{"formula": "dried amorphous SiO2, with strained, exposed Si and 1.4 free OH per nm²", "case": "surface O atom (bonded to Si, and to C of the adsorbate; 1.8 Å below the adsorbate-free surface's top heavy atom) beside reacted CF2 (inserted into a surface Si-O bond), coverage 0.69 per nm²", "xc": "r²SCAN ΔSCF on r²SCAN+rVV10 geometries", "remark": "its lab check passed, but had no case like this; one small patch, and a learned potential made the glass; the surface is metastable, as it has a lower form; other products may be lower", "O 1s XPS binding energy referred to the vacuum level of the surface before adsorption and calibrated to a single measured peak [eV]": 538.79, "O 1s chemical shift referenced to the substrate's own O 1s line [eV]": 0.62, "O 1s initial-state shift vs. the substrate line [eV]": 0.67, "final-state component of the O 1s CLS (referenced to the substrate line) [eV]": -0.05}